tetragonal Cu2 P1 (No. 129) by PBEsol => heat of formation -0.05 eV/atom
tetragonal Ag2 In1 Zn1 (No. 139), Cd-on-Ag substitution (Cd_{Ag}), substituted fraction x = 1/16 by PBEsol => density of electronic states g(E) within roughly 0.4 eV on either side of the Fermi level 0.304 states/eV per atom